Task: estimate the harmonic transition-state theory on rev-vdW-DF2 result for the dissociation of MoF$_{3}$* into MoF$_{2}$* and F* on Si-terminated hexagonal MoSi$_{2}$(10$\bar{1}$1) (remark: this method missed its lab check on barriers; the surface itself rearranges; a bond is so stretched that an adsorbate may be little more than its pieces; the saddle has no imaginary mode on a rigid slab; the path may not begin at the reactant's pose).
Answer: log10(k$_{f}$/s⁻¹) at 200 °C 10.4, log10(k$_{f}$/s⁻¹) at 300 °C 10.8 and log10(k$_{f}$/s⁻¹) at 400 °C 11.0

Task: estimate the harmonic transition-state theory on optB88-vdW//rev-vdW-DF2 result for the reaction MoO2I2* + H* → MoO2I* + HI* on Mo(111) (remark: the same calculation in rev-vdW-DF2 missed its lab check on barriers; a bond is so stretched that an adsorbate may be little more than its pieces; no saddle, and the path may rise further).
Answer: 200 °C forward rate constant per site at unit coverages, log10(k/s⁻¹) -11.3, 300 °C forward rate constant per site at unit coverages, log10(k/s⁻¹) -6.9 and 400 °C forward rate constant per site at unit coverages, log10(k/s⁻¹) -3.8

Task: estimate the harmonic transition-state theory on RPBE//rev-vdW-DF2 result for the reaction Co(CH3CH(CH3)NCHCNCH(CH3)CH3)* → Co* + CH3CH(CH3)NCHCNCH(CH3)CH3* on Co/Si-terminated CoSi(100) precovered with 12.8 Si per nm² (in-plane cell area 1.56 nm²) (remark: the surface itself rearranges; the path may rise further; only an estimate, as no saddle converged).
Answer: log10(k$_{f}$/s⁻¹) at 200 °C -3.4, log10(k$_{f}$/s⁻¹) at 300 °C -0.7 and log10(k$_{f}$/s⁻¹) at 400 °C 1.2

Q: What does harmonic transition-state theory on rev-vdW-DF2 give for the dissociation of adsorbed AlH(CH$_{3}$)$_{2}$ into adsorbed Al(CH$_{3}$)$_{2}$ and H on CH$_{3}$-precovered Al/Co-terminated CoAl(110) (6.6 CH$_{3}$/nm²) (in-plane cell area 0.91 nm²) (remark: this method missed its lab check on clean surfaces' barriers; the layer rearranges into a higher form than its reference, and a lower one may exist)?
A: The log10(k$_{f}$/s⁻¹) at 200 °C is 11.1, the log10(k$_{f}$/s⁻¹) at 300 °C is 11.3 and the log10(k$_{f}$/s⁻¹) at 400 °C is 11.5.